Computed values

Ti<sub>2</sub>V<sub>4</sub>W<sub>3</sub> intermetallic (space group P-3m1, no. 164), (11-20) facet, d<sub>slab</sub> = 8.7 Å; GGA-PBEsol; density of states within about 0.2 eV of the Fermi energy: 1.452 states/eV per atom
Nb4RhPt3 (space group P4/mmm); GGA-PBEsol; compression modulus: 253 GPa
barium palladium zinc antimonide BaPdZnSb<sub>2</sub> (space group P4/nmm, no. 129), (110) facet, d<sub>slab</sub> = 9.5 Å; PET-MAD-S 1.6 (machine-learned potential); surface energy σ: 0.6 J m⁻²
barium cobalt boride BaCo<sub>2</sub>B<sub>2</sub> (space group I4/mmm, no. 139), (101) facet, d<sub>slab</sub> = 13.7 Å; GGA-PBEsol; vacuum work function: 3.9 eV